crystal & symmetry & case & theory & calculated electronic band gap [eV] \\
\hline
Na2ScSbS4 & P2/m & in the Na2ScSbSe4 lattice & DD-r2SCANH & 2.4 \\